At the rev-vdW-DF2//r²SCAN+rVV10 level, the reaction Hf(NMe2)4 → HfC8H24N4(H)* (in which the surface's O-H bond parts, with what it took from the surface in brackets; Hf(NMe2)4 = tetrakis(dimethylamido)hafnium) at a full inhibitor layer of phenylphosphonic acid (bound by PhPO3H2 + OH* → PC6H5O3* + H* + H2O; 3.3 per nm²), less one molecule per cell, on a-HfO$_{2}$ (6.7 OH/nm²) (slab cell with a surface area of 1.19 nm²) (remark: not checked against measurements; one patch of a glass that a learned potential made) shows a reaction energy with the products still adsorbed, referenced to the separated reactants of -0.90 eV.
At the r²SCAN+rVV10 level, the reaction MoO2Br* + H2 → MoHOBr(OH)* on a-MoO$_{3}$ (4.1 OH nm⁻²), modelling the native oxide of molybdenum, bearing the surface product of O-H* + MoO$_{2}$Br$_{2}$ → O-MoO$_{2}$Br* + HBr (slab cell with a surface area of 1.46 nm²) (remark: not checked against measurements; one patch of a glass that a learned potential made; the precursor's own reaction is doubtful; the reference surface relaxed to a lower form) shows a reaction energy with the products still adsorbed, referenced to the separated reactants of 0.31 eV.
At the r²SCAN+rVV10 level, the reaction MoF6 → MoF4* + F* + F* at a full inhibitor layer of trimethoxy(propyl)silane (bound by Si(nPr)(OMe)3 → SiC5H13O2* + CH2O* + ½ H2; 2.0 per nm²), less one molecule per cell, on clean (110) facet of Mo (slab cell with a surface area of 1.54 nm²) (remark: not checked against measurements) shows a reaction energy with the products still adsorbed, referenced to the separated reactants of -5.10 eV.
At the optB88-vdW//r²SCAN+rVV10 level, the reaction Ru(EtCp)2 → C14H17Ru* + H* (by C-H scission; Ru(EtCp)2 = bis(ethylcyclopentadienyl)ruthenium) at a full inhibitor layer of (dimethylamino)trimethylsilane (bound by SiMe3(NMe2) → SiC4H12N* + CH3*; 1.1 per nm²) on pristine W-terminated WC(0001) surface (slab cell with a surface area of 0.88 nm²) (remark: not checked against measurements) shows a reaction energy with the products still adsorbed, referenced to the separated reactants of -1.28 eV.
According to r²SCAN+rVV10, the reaction Ru(C6H6)(chd) → Ru(C6H6)* + chd (Ru(C6H6)(chd) = (benzene)(1,3-cyclohexadiene)ruthenium) on (0001) surface of β-Si$_{3}$N$_{4}$ with 6.0 OH and 6.0 NH groups per square nanometre (slab cell with a surface area of 1.50 nm²) (remark: not checked against measurements; the slab has a lower form) has a reaction energy with the products still adsorbed, referenced to the separated reactants of 2.79 eV, an overall reaction energy, separated reactants to separated products of 2.88 eV and a by-product desorption energy of 0.10 eV.
According to HSE06-D3(BJ)//r²SCAN+rVV10, the reaction Ru(CO)3(chd·H)* + H2 → Ru(CO)2(chd·H)(H2)* + CO on amorphous TiO2 with 4.1 OH per nm², carrying the product of O-H* + Ru(chd)(CO)3 → O-Ru(CO)3(chd·H)* (slab cell with a surface area of 1.46 nm²) (remark: not checked against measurements; one patch of a glass that a learned potential made) has a reaction energy with the products still adsorbed, referenced to the separated reactants of 0.71 eV, an overall reaction energy, separated reactants to separated products of 0.92 eV and a by-product desorption energy of 0.20 eV.
At the rev-vdW-DF2//r²SCAN+rVV10 level, the reaction O-H* + SiH2I2 → O-SiH2I* + HI at a full inhibitor layer of (dimethylamino)trimethylsilane (bound by SiMe3(NMe2) + H* → SiC3H9* + C2H7N; 2.8 per nm²), less one molecule per cell, on a-SiO$_{2}$ (4.1 OH/nm²) (slab cell with a surface area of 1.45 nm²) (remark: not checked against measurements; one patch of a glass that a learned potential made; the slab has a lower form) shows a reaction energy with the products still adsorbed, referenced to the separated reactants of -0.32 eV and an overall reaction energy, separated reactants to separated products of -0.20 eV.
At the r²SCAN+rVV10 level, the reaction Ru(chd)(CO)3 → C9H7O3Ru* + H* (by C-H scission; Ru(chd)(CO)3 = tricarbonyl(1,3-cyclohexadiene)ruthenium) on bare Co(0001) (0.84 nm² cell) (remark: not checked against measurements) shows a reaction energy with the products still adsorbed, referenced to the separated reactants of -2.66 eV.
At the r²SCAN+rVV10 level, the reaction [C6H6N]* + HfCl4 → Cl* + [C6H6N]HfCl3 at a full inhibitor layer of aniline (bound by aniline + OH* → C6H6N* + H2O; 3.3 per nm²) on OH-terminated hexagonal La$_{2}$O$_{3}$(0001) at a coverage of 10.0 OH nm⁻² (slab cell with a surface area of 1.20 nm²) (remark: not checked against measurements; other bonds change too; the slab has a lower form; the surface has many forms, and lower ones may exist) shows an overall reaction energy, separated reactants to separated products of 0.14 eV.
At the HSE06-D3(BJ)//r²SCAN+rVV10 level, the reaction Ru(cymene)(chd·H)* + H2 → RuH(cymene)(chd·H)* + H* (with that H on an atom that held the fragment) on amorphous Ta$_{2}$O$_{5}$ surface with 4.7 OH per nm², after Ru(cymene)(chd) adsorption via H transfer from O-H* to chd, giving O-Ru(cymene)(chd·H)* (slab cell with a surface area of 1.27 nm²) (remark: not checked against measurements; a product has no bond to the surface, and might desorb; one patch of a glass that a learned potential made; other bonds change too; the slab has a lower form) shows a reaction energy with the products still adsorbed, referenced to the separated reactants of -0.52 eV.
According to r²SCAN+rVV10, the reaction Ru(C5H5)* + H2 → RuH* + CpH on a-Al$_{2}$O$_{3}$ with 7.2 OH nm⁻², bearing O-Ru(C$_{5}$H$_{5}$)* from O-H* + RuCp2 → O-Ru(C$_{5}$H$_{5}$)* + CpH (slab cell with a surface area of 1.11 nm²) (remark: not checked against measurements; one patch of a glass that a learned potential made; the slab has a lower form) has a reaction energy with the products still adsorbed, referenced to the separated reactants of 0.24 eV, an overall reaction energy, separated reactants to separated products of 3.79 eV, an overall reaction energy, separated reactants to separated products (annealed surface) of 3.17 eV and a by-product desorption energy of 3.56 eV.
At the rev-vdW-DF2//r²SCAN+rVV10 level, the reaction Ru(EtCp)(dmpd) → Ru(EtCp)* + dmpd* (Ru(EtCp)(dmpd) = (2,4-dimethylpentadienyl)(ethylcyclopentadienyl)ruthenium) on bare C54-TiSi$_{2}$(001) slab (slab cell with a surface area of 1.57 nm²) (remark: not checked against measurements; the slab has a lower form) shows a reaction energy with the products still adsorbed, referenced to the separated reactants of -3.14 eV.